formula & system & functional & remark & enthalpy relative to the separated reactants at 298 K [kJ/mol] \\
\hline
intermediate in the gas-phase ligand-exchange reaction Co(CH$_2$CHCH$_2$)(CO)$_3$ + Al(CH$_3$)$_3$ → Co(CH$_3$)(CO)$_3$ + Al(CH$_2$CHCH$_2$)(CH$_3$)$_2$ & on the singlet surface, new bonds made with the old ones still present & ωB97M-V//ωB97X-D3(BJ) & not checked against measurements & 46.4 \\